film of α-CdP$_{2}$(100) on tetragonal ZrO$_{2}$(100) / r²SCAN+rVV10 / work of separation 0.94 J m-2 / shortest distance across the interface 2.20 Å / interface dipole 0.68 eV
film of orthorhombic AgCuS(010) on rhombohedral NaErS$_{2}$(10-14) / r²SCAN+rVV10 / work of separation 0.49 J m-2 / shortest distance across the interface 2.82 Å / interface dipole -0.25 eV